Computed values

1. TlMgVO4 in F-43m: DFT (r2SCAN) non-SOC r2SCAN band gap 3.94 eV